Calculated properties

Ga4RhN5 in No. 115; r2SCAN meta-GGA; enthalpy of formation -0.39 eV atom⁻¹